Computed values

Cu3Pd13S7 (No. 160) was studied in DFT (r2SCAN), where its nearest neighbours (Pd–S) equals 2.26 Å and its nearest neighbours (Cu–S) equals 2.41 Å. Within DFT (r2SCAN), CaMg2Ag (No. 63) is found to have a mean Bader basin volume (Ca) of 16.6 Å³, a mean Bader basin volume (Mg) of 16.6 Å³ and a mean Bader basin volume (Ag) of 49.0 Å³.